DFT results

r2SCAN run on BaSr5ZrO8 (Immm, No. 71) finished: average bond length from Ba to its 6 closest atoms = 2.648 Å
r2SCAN run on Ba3Sr3S2Te2Se2 (P2/m, No. 10) finished: average bond length from Ba to its 6 closest atoms = 3.280 Å, average bond length from Sr to its 6 closest atoms = 3.279 Å